| formula | symmetry | case | method | result |
|---|---|---|---|---|
| CsYHgF6 | P312 | +1% uniaxial strain along [0001] | HSE12+SOC | calculated VBM–CBM gap 5.91 eV |
| Ti2NiH2 | I4/mmm | - | DFT (PBEsol) | wavenumber of the lowest-lying optical phonon at the Brillouin zone centre (negative if imaginary) 184.5 cm-1 |
| Ba2CaV2O8 | R-3m | - | DFT (r2SCAN) | atomic volume 15.0 Å³/atom |
| Sr4AsBiO | I4mm | - | vdW-DF3-opt2 | atomic volume 29.4 Å³/atom |